When an O atom (bonded to 3 Ga; 3.06 Å from the defect) at an O vacancy with one H 2.8 Å away (charge -1; as H on metal; the missing O was bonded to 2 Ga and 1 Zn; the metals nearest to the vacant site are Ga at 1.5 Å, Zn at 1.9 Å, Ga at 2.1 Å, Zn at 3.3 Å and Ga at 3.4 Å) in amorphous gallium-zinc oxide (1:1 Ga:Zn) is calculated with r2SCAN (remark: such values missed their lab check; a learned potential made the glass; metals trap two of the electrons; the sign means little, as η is near 1), the quadrupole coupling C_Q of ¹⁷O is -4.78 MHz and the field-gradient asymmetry η is 0.97.
We ran r²SCAN ΔSCF on r²SCAN+rVV10 geometries on an N atom (in a molecule with no bond to the surface; bonded to 2 C and Ta; N-C 1.44 to 1.45 Å, N-Ta 2.03 Å; one of 4 alike) of intact adsorbed Ta(NMe2)5 on hydroxylated α-Al2O3(0001) slab carrying 15.3 bridging OH groups per square nanometer of surface (coverage 0.73 per nm²) (remark: its lab check passed, but had no case like this) and found that its core-level N 1s binding energy (from the vacuum level of the adsorbate-free surface, calibrated to one measured line) is 402.00 eV.
We ran rev-vdW-DF2 on atomic H adsorbed on Al-terminated θ-CuAl2(001) precovered with 7.5 I per nm² (1.46 nm² cell) (remark: the surface itself rearranges; may include a further rebuilding of the surface) and found that its shortest bond from adsorbate H to surface Al is 1.69 Å.
We ran optB88-vdW//rev-vdW-DF2 on the reaction Ir(CH2CHCH2)3* + O* → Ir(CH2CHCH2)2(CH2CCH2)* + OH* on Ir(111) precovered with 7.4 O per nm² (1.61 nm² cell) (remark: the same calculation in rev-vdW-DF2 missed its lab check on clean surfaces' barriers; the barrier may be too low, as DFT didn't follow the whole path) and found that its activation barrier from the separately adsorbed reactants is 0.64 eV.